DFT results

1. AgCuCdSiTe4 (I-4): r2SCAN with spin-orbit coupling CBM k-linear spin-splitting strength (r2SCAN+SOC) 0.10 eV Å, r2SCAN Rashba fraction of the CBM spin texture 0.00 %, uniaxial spin fraction at the CB edge (r2SCAN) 50 %, overall single-axis fraction of the CBM spin texture (r2SCAN) 50 %, valley splitting at the valence band maximum (r2SCAN) 0.000 meV
2. ordered GaSb₀.₇₅As₀.₂₅ (I4̄2m): r2SCAN with spin-orbit coupling CBM k-linear spin-splitting strength (r2SCAN+SOC) 0.01 eV Å, r2SCAN Rashba fraction of the CBM spin texture 0.00 %, valley splitting at the valence band maximum (r2SCAN) 0.000 meV
3. ordered CdTe₀.₂₅Se₀.₅S₀.₂₅ (I4̄2m): r2SCAN with spin-orbit coupling CBM k-linear spin-splitting strength (r2SCAN+SOC) 0.00 eV Å, r2SCAN Rashba fraction of the CBM spin texture 0.00 %, valley splitting at the valence band maximum (r2SCAN) 0.000 meV